First-principles data

Crystal, Symmetry, Case, expt., Theory, Result
HfMo5, Cmmm, -, -, r2SCAN, mass per unit volume 11.15 g/cm³; average nearest-neighbor distance ⟨d_NN⟩ 2.736 angstrom; lattice parameter along the a axis 4.502 angstrom; b 9.648 angstrom; length of lattice vector c 4.513 angstrom; mean bond length between the Hf site and its 8 nearest neighbours 2.798 angstrom
InGaAlSb3, P1, P1 configuration, -, PBEsol, mass per unit volume 6.001 g/cm³; average nearest-neighbor distance ⟨d_NN⟩ 2.737 angstrom; length of lattice vector c 10.78 angstrom
Co3Ni3Sn2, Pm, -, -, PBEsol, mass per unit volume 9.857 g/cm³; average nearest-neighbor distance ⟨d_NN⟩ 2.494 angstrom; lattice parameter along the a axis 4.513 angstrom; b 4.197 angstrom; length of lattice vector c 5.250 angstrom; angle β between the conventional lattice vectors a and c 90.09 °
Cu6Pb, R-3m, -, -, r2SCAN, mass per unit volume 10.07 g/cm³; average nearest-neighbor distance ⟨d_NN⟩ 2.459 angstrom; lattice parameter along the a axis 4.102 angstrom; length of lattice vector c 19.99 angstrom; mean bond length between the Pb site and its 8 nearest neighbours 2.781 angstrom
LiFeF6, R-3, -, -, PBEsol, mass per unit volume 2.725 g/cm³; average nearest-neighbor distance ⟨d_NN⟩ 1.806 angstrom; lattice parameter along the a axis 8.412 angstrom; length of lattice vector c 5.272 angstrom; mean bond length between the Li site and its 12 nearest neighbours 2.695 angstrom
Mn2IrRu2PtAl2, P-4m2, -, -, r2SCAN, mass per unit volume 11.49 g/cm³; average nearest-neighbor distance ⟨d_NN⟩ 2.598 angstrom; lattice parameter along the a axis 4.256 angstrom; length of lattice vector c 6.010 angstrom; mean bond length between the Ru site and its 8 nearest neighbours 2.605 angstrom
Ba2TcS4, I4/mmm, -, -, r2SCAN, mass per unit volume 4.845 g/cm³; average nearest-neighbor distance ⟨d_NN⟩ 2.616 angstrom; lattice parameter along the a axis 4.622 angstrom; length of lattice vector c 16.07 angstrom; mean first-shell distance at the S site 2.400 angstrom
RuCu7, Fm-3m, -, -, r2SCAN, mass per unit volume 9.549 g/cm³; average nearest-neighbor distance ⟨d_NN⟩ 2.560 angstrom; lattice parameter along the a axis 7.241 angstrom; mean bond length between the Cu site and its 12 nearest neighbours 2.560 angstrom
Hf2NbTl, Cmcm, -, -, r2SCAN, mass per unit volume 13.05 g/cm³; average nearest-neighbor distance ⟨d_NN⟩ 2.911 angstrom; lattice parameter along the a axis 6.595 angstrom; b 10.13 angstrom; length of lattice vector c 4.985 angstrom; mean bond length between the Tl site and its 12 nearest neighbours 3.123 angstrom
Mg2CdSnSe4, Fmmm, -, -, r2SCAN, mass per unit volume 5.382 g/cm³; average nearest-neighbor distance ⟨d_NN⟩ 2.781 angstrom; lattice parameter along the a axis 7.974 angstrom; b 11.46 angstrom; length of lattice vector c 16.09 angstrom
Cu2CoCl4, I-42m, -, -, HSE06, mass per unit volume 3.419 g/cm³; average nearest-neighbor distance ⟨d_NN⟩ 2.303 angstrom; lattice parameter along the a axis 5.498 angstrom; length of lattice vector c 10.53 angstrom; mean bond length between the Co site and its 4 nearest neighbours 2.284 angstrom
manganese disulfide, P42/mnm, -, "MnS2 (hauerite, Pa-3): density 3.46 g/cm³ (specific gravity)", PBEsol, mass per unit volume 4.228 g/cm³; average nearest-neighbor distance ⟨d_NN⟩ 2.240 angstrom; lattice parameter along the a axis 5.293 angstrom; length of lattice vector c 3.338 angstrom; mean bond length between the S site and its 3 nearest neighbours 2.243 angstrom
Cu3Ge, Pm-3m, at 9 GPa, -, PBEsol, mass per unit volume 9.393 g/cm³; average nearest-neighbor distance ⟨d_NN⟩ 2.543 angstrom; mean first-shell distance at the Cu site 2.599 angstrom
SnPd4In, Cmmm, -, -, r2SCAN, mass per unit volume 10.97 g/cm³; average nearest-neighbor distance ⟨d_NN⟩ 2.766 angstrom; lattice parameter along the a axis 4.735 angstrom; b 8.902 angstrom; length of lattice vector c 4.732 angstrom; mean bond length between the Sn site and its 12 nearest neighbours 2.905 angstrom
Y3Co3In, Cmcm, -, -, r2SCAN, mass per unit volume 6.501 g/cm³; average nearest-neighbor distance ⟨d_NN⟩ 2.602 angstrom; lattice parameter along the a axis 4.308 angstrom; b 10.12 angstrom; length of lattice vector c 13.08 angstrom; mean bond length between the In site and its 4 nearest neighbours 2.734 angstrom
Al4GaP3As2, Cm, -, -, PBEsol, mass per unit volume 3.273 g/cm³; average nearest-neighbor distance ⟨d_NN⟩ 2.382 angstrom; lattice parameter along the a axis 20.38 angstrom; b 3.924 angstrom; length of lattice vector c 5.542 angstrom; angle β between the conventional lattice vectors a and c 105.8 °
Mo4Ge3Sn, Amm2, P = 1 GPa, -, r2SCAN, mass per unit volume 7.429 g/cm³; average nearest-neighbor distance ⟨d_NN⟩ 2.460 angstrom; mean bond length between the Mo site and its 4 nearest neighbours 2.555 angstrom
Pb2Cd2S3Se, R3m, -, -, PBEsol, mass per unit volume 7.280 g/cm³; average nearest-neighbor distance ⟨d_NN⟩ 2.794 angstrom; lattice parameter along the a axis 4.038 angstrom; length of lattice vector c 39.46 angstrom; mean bond length between the Cd site and its 6 nearest neighbours 2.757 angstrom
IrNi3Pt6Al2, P3m1, -, -, r2SCAN, mass per unit volume 15.74 g/cm³; average nearest-neighbor distance ⟨d_NN⟩ 2.523 angstrom; lattice parameter along the a axis 4.254 angstrom; length of lattice vector c 10.72 angstrom; mean first-shell distance at the Pt site 2.797 angstrom
Fe2Co2Pt4Ni5, Cm, -, -, r2SCAN, mass per unit volume 13.31 g/cm³; average nearest-neighbor distance ⟨d_NN⟩ 2.486 angstrom; lattice parameter along the a axis 13.37 angstrom; b 3.636 angstrom; length of lattice vector c 9.453 angstrom; angle β between the conventional lattice vectors a and c 134.9 °
FeCoNi5, Imm2, -, -, PBEsol, mass per unit volume 9.228 g/cm³; average nearest-neighbor distance ⟨d_NN⟩ 2.442 angstrom; lattice parameter along the a axis 2.449 angstrom; b 3.475 angstrom; length of lattice vector c 17.26 angstrom; mean bond length between the Co site and its 12 nearest neighbours 2.459 angstrom
Y2TaAs3O, Immm, -, -, r2SCAN, mass per unit volume 6.697 g/cm³; average nearest-neighbor distance ⟨d_NN⟩ 2.468 angstrom; lattice parameter along the a axis 3.906 angstrom; b 4.912 angstrom; length of lattice vector c 15.49 angstrom; mean bond length between the As site and its 2 nearest neighbours 2.638 angstrom
Zr5In2Cd, I4/mmm, -, -, r2SCAN, mass per unit volume 7.499 g/cm³; average nearest-neighbor distance ⟨d_NN⟩ 3.137 angstrom; lattice parameter along the a axis 4.470 angstrom; length of lattice vector c 17.69 angstrom; mean bond length between the Cd site and its 12 nearest neighbours 3.157 angstrom
CrPd3Au, C2/c, magnetic moments reversed on every other (001) plane, -, PBEsol, mass per unit volume 12.78 g/cm³; average nearest-neighbor distance ⟨d_NN⟩ 2.720 angstrom